When FrCoF4 (P-1, #2) is calculated with r2SCAN+U, the NN Co–F separation is 1.79 Å and the NN Fr–F separation is 3.12 Å.
When Tl2AcMnO6 (P1, #1) is calculated with r2SCAN, the NN Mn–O separation is 1.90 Å, the NN Tl–O separation is 2.17 Å and the NN Ac–O separation is 2.42 Å.